Simulation summary

compound & space group & system & experiment & method & result \\
\hline
GaZnRu2Sc4 & R-3m, rhombohedral & tin dopant on a zinc site, 1 in every 4 substituted & - & r2SCAN & lattice parameter along the a axis 4.628 Å; c-axis length 22.68 Å; average of the 8 shortest interatomic distances from the doping site 2.906 Å; ΔV/V (per-atom volumes) 1.335 % \\
NiSrH6 & R-3m, rhombohedral & - & - & HSE06 & lattice parameter along the a axis 4.702 Å; c-axis length 11.83 Å; crystal density 3.350 g/cm^3; average nearest-neighbour interatomic distance 1.625 Å; shortest nearest-neighbor distance 1.483 Å \\
Ga3In5P8 & P1, triclinic & lead dopant on an indium site (site 1 of 5), 1 in every 10 substituted & - & r2SCAN & lattice parameter along the a axis 4.063 Å; b lattice parameter 7.043 Å; c-axis length 14.19 Å; average of the 4 shortest interatomic distances from the doping site 2.689 Å; ΔV/V (per-atom volumes) 1.496 % \\
Ta3Ru & Fm-3m & Ag substituting for Ru, 1 in 8 & - & r2SCAN & lattice parameter along the a axis 6.445 Å; average of the 8 shortest interatomic distances from the doping site 2.845 Å; ΔV/V (per-atom volumes) 0.746 % \\
SnGe11 & C222, orthorhombic & gallium dopant on a tin site, 1 in every 4 substituted & - & r2SCAN & lattice parameter along the a axis 5.730 Å; b lattice parameter 17.19 Å; c-axis length 5.739 Å; average of the 4 shortest interatomic distances from the doping site 2.436 Å; ΔV/V (per-atom volumes) -1.040 % \\
In3BN4 & P63mc, hexagonal & - & - & r2SCAN & lattice parameter along the a axis 6.572 Å; c-axis length 5.356 Å \\
YLiPo2 & R-3m, rhombohedral & - & - & HSE06 & lattice parameter along the a axis 4.427 Å; c-axis length 21.67 Å; crystal density 6.958 g/cm^3; average nearest-neighbour interatomic distance 3.114 Å; shortest nearest-neighbor distance 3.099 Å \\
AlGa3N2P2 & P1, triclinic & - & - & r2SCAN & lattice parameter along the a axis 3.498 Å; b lattice parameter 6.103 Å; c-axis length 12.00 Å \\
TaZr3S8 & R-3m, rhombohedral & niobium dopant on a tantalum site, 1 in every 4 substituted & - & r2SCAN+D3(BJ) & lattice parameter along the a axis 7.184 Å; c-axis length 17.88 Å; average of the 6 shortest interatomic distances from the doping site 2.501 Å; ΔV/V (per-atom volumes) 0.089 % \\
rutile GeO2 & P42/mnm, tetragonal & selenium dopant on a germanium site, x_Se = 6.25% & - & HSE06 & lattice parameter along the a axis 4.427 Å; c-axis length 2.881 Å; average of the 6 shortest interatomic distances from the doping site 1.984 Å; ΔV/V (per-atom volumes) 1.520 % \\
Ta2O5 & Cmmm, orthorhombic & palladium dopant on a tantalum site, x_Pd = 8.33% & - & r2SCAN & lattice parameter along the a axis 3.850 Å; b lattice parameter 12.97 Å; c-axis length 3.851 Å; average of the 6 shortest interatomic distances from the doping site 1.966 Å; ΔV/V (per-atom volumes) -0.355 % \\
Al3ZnSc2 & P63/mmc, hexagonal & copper dopant on a zinc site, 1 in every 6 substituted & - & r2SCAN & lattice parameter along the a axis 5.345 Å; c-axis length 8.479 Å; average of the 6 shortest interatomic distances from the doping site 2.589 Å; ΔV/V (per-atom volumes) -0.558 % \\
Pb5Se4Te & Immm, orthorhombic & - & - & r2SCAN & lattice parameter along the a axis 4.416 Å; b lattice parameter 6.267 Å; c-axis length 22.09 Å; crystal density 8.037 g/cm^3; average nearest-neighbour interatomic distance 3.090 Å; shortest nearest-neighbor distance 3.069 Å \\
Sr2SiO4 & I4/mmm, tetragonal & - & Sr2SiO4 (orthorhombic, Pnma): density 4.5 g/cm³ (298 K) & HSE06 & lattice parameter along the a axis 3.703 Å; c-axis length 12.24 Å; crystal density 5.288 g/cm^3; average nearest-neighbour interatomic distance 2.027 Å; average distance from Si to its 6 nearest neighbors 1.831 Å \\
Sn2Ge3C & P3m1, trigonal & nitrogen dopant on a carbon site, 1 in every 4 substituted & - & r2SCAN & lattice parameter along the a axis 3.987 Å; c-axis length 9.844 Å; d_avg (doped site to nearest atom) 1.952 Å; ΔV/V (per-atom volumes) 0.510 % \\
AlZnCo2Ir2Ti2 & P-4m2, tetragonal & - & - & r2SCAN & lattice parameter along the a axis 4.227 Å; c-axis length 5.976 Å \\
CrNaSe2 & P-3m1, trigonal & manganese dopant on a chromium site, 1 in every 9 substituted & - & r2SCAN & lattice parameter along the a axis 3.754 Å; c-axis length 6.845 Å; average of the 6 shortest interatomic distances from the doping site 2.611 Å; ΔV/V (per-atom volumes) 0.388 % \\
HfZr2SnSe8 & P-3m1 & Ga substituting for Sn, 1 in 4 & - & r2SCAN+D3(BJ) & lattice parameter along the a axis 3.774 Å; c-axis length 24.64 Å; average of the 6 shortest interatomic distances from the doping site 2.625 Å; ΔV/V (per-atom volumes) -1.294 % \\
Ir6ScSi4 & P-6m2, hexagonal & bismuth dopant on a silicon site (6-fold site), 1 in every 12 substituted & - & r2SCAN & lattice parameter along the a axis 7.058 Å; c-axis length 3.786 Å; average of the 6 shortest interatomic distances from the doping site 2.653 Å; ΔV/V (per-atom volumes) 3.061 % \\
BiAgBaSe3 & P21/m, monoclinic & antimony dopant on a bismuth site, 1 in every 4 substituted & - & r2SCAN & lattice parameter along the a axis 8.789 Å; b lattice parameter 4.314 Å; c-axis length 9.524 Å; average of the 6 shortest interatomic distances from the doping site 2.920 Å; ΔV/V (per-atom volumes) -0.750 % \\
AlGa2As3 & Cc, monoclinic & tellurium dopant on an arsenic site (site 3 of 3), 1 in every 24 substituted & - & r2SCAN & lattice parameter along the a axis 12.06 Å; b lattice parameter 6.954 Å; c-axis length 7.759 Å; average of the 4 shortest interatomic distances from the doping site 2.696 Å; ΔV/V (per-atom volumes) 1.587 % \\
Bi3Y6TeSe2 & C2/m, monoclinic & - & - & r2SCAN & lattice parameter along the a axis 7.515 Å; b lattice parameter 12.97 Å; c-axis length 7.468 Å; crystal density 7.002 g/cm^3; average nearest-neighbour interatomic distance 2.998 Å; β angle of the conventional unit cell 109.6 degrees \\
infinite-layer SrCuO2 & P4/mmm & Ir substituting for Sr, 1 in 8 & - & r2SCAN & lattice parameter along the a axis 3.925 Å; c-axis length 3.322 Å; average of the 8 shortest interatomic distances from the doping site 2.178 Å; ΔV/V (per-atom volumes) -2.731 % \\
AlIn2ScO6 & R3, rhombohedral & germanium dopant on an aluminum site, 1 in every 4 substituted & - & r2SCAN & lattice parameter along the a axis 5.309 Å; c-axis length 14.16 Å; average of the 6 shortest interatomic distances from the doping site 1.945 Å; ΔV/V (per-atom volumes) 1.556 % \\